| Formula | Space group | Case | Method | Result |
|---|---|---|---|---|
| beta-ZrSi | Cmcm, No. 63 | - | RPBE | carbon adsorption energy calculated with the RPBE functional 2.51 eV |
| (0001) In1 Ir1 La1 surface | P63/mmc, No. 194 | - | RPBE | carbon adsorption energy calculated with the RPBE functional 2.55 eV |
| TmRhGa | Pnma | (210) surface | RPBE | carbon adsorption energy calculated with the RPBE functional 2.86 eV |
| (0001) Ga2 Ge5 Ni4 surface | R-3m, No. 166 | - | RPBE | carbon adsorption energy calculated with the RPBE functional 3.88 eV; *CH3 adsorption energy ΔE from RPBE 0.79 eV; ΔE_C* − ΔE_CH3* from RPBE 3.10 eV |